{"compound": "iron indium oxide (FeIn₂O₄)", "space_group": "I4₁/amd, No. 141", "method": "PBEsol", "mean density of states in a window of roughly ±0.4 eV centred on E_F [states/eV per atom]": 0.448, "spin polarisation of the electronic states near the Fermi level [%]": -93.71, "maximum local spin moment [Bohr magnetons]": 3.439}